- BrFeN₃O₃ (P6₃mc), at 3 GPa: HSE06+D3 (remark: doubtful) orientationally averaged effective hole mass (harmonic average) 2.891 mₑ
- Au3AsSe3 (R3c): PBEsol orientationally averaged effective hole mass (harmonic average) 0.484 mₑ
- C₂₀H₁₈ (C2), ε_biax = +3.6% in the (001) plane: r²SCAN+D3(BJ) orientationally averaged effective hole mass (harmonic average) 3.145 mₑ, ΔE vs. the undeformed cell 0.516 meV/atom, average in-plane stress (σxx + σyy)/2 (tensile > 0) 0.266 GPa
- AgKRbSb (P6̄m2): TASK orientationally averaged effective hole mass (harmonic average) 0.172 mₑ
- ordered Cd₀.₂Zn₀.₈S₀.₄Se₀.₆ (R3m), (0001) in-plane biaxial strain of +2.4%, no out-of-plane cell relaxation: PBEsol orientationally averaged effective hole mass (harmonic average) 0.243 mₑ, ΔE vs. the undeformed cell 10.83 meV/atom, average in-plane stress (σxx + σyy)/2 (tensile > 0) 3.323 GPa
- Ca₄O₅S₃Sn₂ (Pm), ε_biax = +1% in the (001) plane: PBEsol (remark: doubtful) orientationally averaged effective hole mass (harmonic average) 0.780 mₑ
- ordered MgSe₀.₈Te₀.₂ (R3m): PBEsol orientationally averaged effective hole mass (harmonic average) 0.488 mₑ
- HfN₂O₈Sr (P3̄): LDA orientationally averaged effective hole mass (harmonic average) 1.608 mₑ
- ordered Mg₀.₅Cd₀.₅O (P4/nmm): LDA orientationally averaged effective hole mass (harmonic average) 0.696 mₑ
- orthorhombic O₃PbZr, ε_biax = +2% in the (001) plane: r²SCAN+rVV10 orientationally averaged effective hole mass (harmonic average) 0.700 mₑ
- HfPbRb₂Se₄ (P2/m): r²SCAN orientationally averaged effective hole mass (harmonic average) 0.388 mₑ, GH 23.00 GPa, Hill Young's modulus EH 57.42 GPa, ν (Hill average) 0.248, longitudinal sound velocity vl (polycrystalline) 3.400 km/s
- 2H delafossite CuGaO₂, ε_[0001] = -1%, uniaxial: PBEsol+D3(BJ) (remark: doubtful) orientationally averaged effective hole mass (harmonic average) 3.229 mₑ
- ordered Hg₀.₂Zn₀.₄Cd₀.₄S₀.₂Te₀.₈ (P1), P1-type order, 56% pairs of dissimilar atoms: r²SCAN orientationally averaged effective hole mass (harmonic average) 0.228 mₑ, total-energy difference E − E(ordered C2) 4.171 meV/atom
- PtS₆Zr₂ (P3̄m1): r²SCAN+rVV10 orientationally averaged effective hole mass (harmonic average) 1.062 mₑ
- C₄H₅ClN₂O₄ (P2₁/c), at 3 GPa: r²SCAN+D3(BJ) (remark: doubtful) orientationally averaged effective hole mass (harmonic average) 6.351 mₑ
- Br₄CaK₂ (I4/mmm), using the Rb₂CaBr₄ cell parameters: r²SCAN orientationally averaged effective hole mass (harmonic average) 2.087 mₑ
- C₈H₆Te₂ (P2₁/c): PBEsol+D3(BJ) (remark: doubtful) orientationally averaged effective hole mass (harmonic average) 1.747 mₑ
- ordered GaTeCl₀.₅Br₀.₅ (Cm): r²SCAN+rVV10+SOC orientationally averaged effective hole mass (harmonic average) 0.443 mₑ
- AsGa₂InP₂ (Pmm2): PBEsol orientationally averaged effective hole mass (harmonic average) 0.130 mₑ
- Ba₄O₁₂RuSn₂Zr (R3̄m): PBEsol orientationally averaged effective hole mass (harmonic average) 3.340 mₑ, largest local spin magnetic moment μ_spin 1.371 Bohr magnetons
- ordered Sr₃Mo₀.₅W₁.₅O₉ (R3): r²SCAN (remark: doubtful) orientationally averaged effective hole mass (harmonic average) 6.404 mₑ
- ordered Li₀.₅Na₀.₅PbCl₃ (R3): MS1 orientationally averaged effective hole mass (harmonic average) 1.690 mₑ
- F₆InSb (C2/m), ε_[100] = -1.5%, uniaxial: LDA orientationally averaged effective hole mass (harmonic average) 1.082 mₑ
- In2WO6 (I-42m): mTASK orientationally averaged effective hole mass (harmonic average) 1.438 mₑ
- C₆H₈B₂O₄ (P1̄), ε_biax = +1.2% in the (010) plane: LDA (remark: doubtful) orientationally averaged effective hole mass (harmonic average) 1.713 mₑ
- Tl2YBiS4 (P2/m): PBEsol orientationally averaged effective hole mass (harmonic average) 0.391 mₑ, GH 26.48 GPa, Hill Young's modulus EH 67.49 GPa, ν (Hill average) 0.274, longitudinal sound velocity vl (polycrystalline) 3.551 km/s
- rhombohedral S (R3̄), ε_biax = +0.75% in the (0001) plane: MGGAC (remark: doubtful) orientationally averaged effective hole mass (harmonic average) 2.967 mₑ
- Au₃La₂O₆Y (C2/m): PBEsol orientationally averaged effective hole mass (harmonic average) 1.334 mₑ
- Zn7MgSe7Te (P3m1): r²SCAN orientationally averaged effective hole mass (harmonic average) 0.344 mₑ
- Bi₂HfO₆Sr (R3): v2-sregTM orientationally averaged effective hole mass (harmonic average) 3.554 mₑ, median photon energy hν for optical transitions 6.318 eV
- Al5Ga3Sb4As4 (Cm): r²SCAN+D4 orientationally averaged effective hole mass (harmonic average) 0.224 mₑ
- Cd₃MnS₃Se (Amm2): PBEsol orientationally averaged effective hole mass (harmonic average) 0.278 mₑ, largest local spin magnetic moment μ_spin 4.256 Bohr magnetons, median photon energy hν for optical transitions 4.910 eV